| compound | symmetry | functional | calculated band gap [eV] |
|---|---|---|---|
| Pd8Au2Ge | C2/m | DFT-HSE06 | 0.00 |